DFT results

| Compound | Symmetry | System | Method | N(E) within ~0.2 eV of EF [states/eV per atom] |
|---|---|---|---|---|
| GaAu₂Zr(110) surface | Fm3̄m | film 4.6 angstroms in thickness | r2SCAN | 0.749 |
| ZnCuAuRh(110) surface | F4̄3m | film 8.5 angstroms in thickness | r2SCAN+D3(BJ)+SOC | 0.349 |
| AlY₃Se₂(001) surface | Immm | film 12.7 angstroms in thickness | HSE06 | 0.141 |
| PdV₄(010) surface | Fmmm | film 8.5 angstroms in thickness | r2SCAN | 1.117 |